Computed values

With DD-r2SCANH, we obtain for LiHfRhPb (F-43m) a calculated electronic band gap of 1.53 eV.

Calculations on WB2 (Pmmn) with r2SCAN+SOC yield a heat of formation of -0.34 eV per atom.

With PBEsol, we obtain for ordered Hg0.25Zn0.75Se0.25Te0.75 (Pmm2) (shear strain of +3.38% between the [100] and [010] directions) (remark: without LO-TO splitting) a maximum zone-center phonon frequency (no LO-TO splitting) of 196 cm-1.

Calculations on LaFCl2 (C2/c) with PBEsol yield a volume of 23.4 Å3/atom.

With PBEsol, we obtain for Na2MoOBr5 (I4mm) (remark: not the ground state) a volume of 30.6 Å3/atom.

Calculations on BaCo2Cu (Cm) with r2SCAN yield a total magnetic moment per atom of 0.64 μB/atom.

With MACE-MPA-0 (machine-learned potential), we obtain for ordered Mg2Sn0.5Ge0.5O4 (F-43m) a heat of formation of -2.42 eV per atom.

With vdW-DF-C09, we obtain for TiMo3Ru4 (P-6m2) a calculated electronic band gap of 0.00 eV.

With optB88-vdW, we obtain for D022 VNi3 (I4/mmm) (+3.38% shear strain between [100] and [001]) a density of states N(E) averaged over approximately EF ± 0.2 eV of 0.685 states/eV per atom, an average Fermi velocity of 2.692 10⁵ m/s, a strain energy of 4.926 meV/atom and a shearing stress of 4.535 GPa.

With r2SCAN+D3(BJ), we obtain for AlSiS (R-3m) (pressurized to 4 GPa) a lattice parameter a of 3.635 Å, a unit-cell parameter c of 31.12 Å, a crystal density of 2.438 g/cm^3, an average nearest-neighbor distance ⟨dNN⟩ of 2.293 Å, a smallest first-neighbour distance of sulfur of 2.306 Å and a largest S–ligand distance in the first coordination shell of 2.306 Å.

Calculations on Sb4Te3 (R-3m) (pressurized to 1.5 GPa) with r2SCAN+D3(BJ) yield a density of states N(E) averaged over approximately EF ± 0.2 eV of 0.083 states/eV per atom.

Calculations on La3Zn2Ga (P4/mmm) (-0.75% (100) biaxial strain) with HSE06 yield a density of states N(E) averaged over approximately EF ± 0.2 eV of 0.909 states/eV per atom, a strain energy of 0.664 meV/atom and a mean in-plane stress σ∥ (positive = tensile) of -0.491 GPa.

Calculations on AuCu5Al2 (I4/mmm) with PBEsol+D3(BJ) yield a heat of formation of -0.19 eV per atom.

Calculations on Cd2Zn4S3Se3 (P3m1) with DD-RSH-CAM yield a calculated electronic band gap of 2.22 eV.

Calculations on Pd2AgCu3 (P4/mmm) with r2SCAN+SOC yield a volume of 13.6 Å3/atom.

With LDA, we obtain for Ba2Au3 (R-3m) a heat of formation of -0.66 eV per atom.

With WC, we obtain for ordered Sc3SiTe0.5Se1.5 (C2) a calculated electronic band gap of 0.00 eV.

Calculations on LaPdSi (P-6m2) (-2.4% axial strain in the [1-100] direction) with AM05 yield a density of states N(E) averaged over approximately EF ± 0.2 eV of 0.755 states/eV per atom, an average Fermi velocity of 3.792 10⁵ m/s, a strain energy of 3.166 meV/atom and a uniaxial stress (+ tensile, − compressive) of -1.908 GPa.

Calculations on Li3BiSe4 (Cmmm) with HSEsol yield a lowest q = 0 optical phonon frequency ν_opt (minus sign if imaginary) of 44.03 cm-1.

Calculations on ordered InP0.75As0.25 (P3m1) (+1.6% axial strain in the [0001] direction) with HSE06 yield a calculated electronic band gap of 0.91 eV.

Calculations on MgCd2S2Se (I-4m2) (+0.8% (001) biaxial strain) with PET-MAD-S 1.6 (machine-learned potential) yield a strain energy of 0.450 meV/atom and a mean in-plane stress σ∥ (positive = tensile) of 0.353 GPa.

Calculations on LaCuTe (P-6m2) with PBEsol (remark: doubtful) yield an average Fermi velocity of 3.351 10⁵ m/s.

With MS-PBEl, we obtain for YZr4O9 (P1) (pressurized to 10 GPa) a density of states N(E) averaged over approximately EF ± 0.4 eV of 0.265 states/eV per atom.

Calculations on MoAs2 (C2/m) (+0.8% (001) biaxial strain) with r2SCAN yield a lowest q = 0 optical phonon frequency ν_opt (minus sign if imaginary) of 140.9 cm-1.